{"compound": "tetragonal YCo2P2", "space_group": "I4/mmm", "system": "-1.6% biaxial strain in the (100) plane", "method": "OFR2", "average volume per atom [A^3/atom]": 13.2}
{"compound": "tetragonal Al5AsSb4", "space_group": "I-4", "system": "at 1.5 GPa", "method": "evGW0@PBEsol", "computed direct band gap [eV]": 2.104}
{"compound": "Heusler NbCo2Al", "space_group": "Fm-3m", "system": "+1.6% biaxial strain in the (001) plane, other dimensions held", "method": "HSE06", "remark": "without LO-TO splitting", "highest Γ-point phonon frequency [cm-1]": 305}
{"compound": "monoclinic In2TeS4", "space_group": "C2/m", "method": "LDA", "average volume per atom [A^3/atom]": 24.0}
{"compound": "tetragonal Al4PAs2Sb", "space_group": "I-4", "method": "PBEsol", "remark": "doubtful", "electron band mass [m_e]": 0.28}
{"compound": "Ca2Cu", "space_group": "I4/mmm", "method": "HSE06", "average Fermi velocity [10⁵ m/s]": 5.149}
{"compound": "TiCuAl4", "space_group": "Amm2", "method": "SevenNet-l3i5 (machine-learned potential)", "ΔEf [eV atom⁻¹]": -0.28}
{"compound": "SrAg2Zn", "space_group": "R-3m", "method": "MACE-MPA-0 (machine-learned potential)", "remark": "without LO-TO splitting", "highest Γ-point phonon frequency [cm-1]": 141}
{"compound": "rhombohedral Ga3BP4", "space_group": "R3m", "system": "+2% uniaxial strain along [0001], other dimensions held", "method": "PBEsol", "remark": "doubtful", "mean clamped-ion dielectric constant": 10.87, "isotropically averaged refractive index n(λ → ∞)": 3.297}
{"compound": "rhombohedral Cd5S4Se", "space_group": "R3m", "method": "r2SCAN", "average volume per atom [A^3/atom]": 26.1}
{"compound": "triclinic Al3GaO4", "space_group": "P1", "system": "-1.2% uniaxial strain along [001]", "method": "r²SCAN+D3(BJ)", "mean clamped-ion dielectric constant": 3.877, "isotropically averaged refractive index n(λ → ∞)": 1.969}
{"compound": "Sr3ZnN2O", "space_group": "P4/mmm", "method": "PBEsol", "θD^el [K]": 377.5}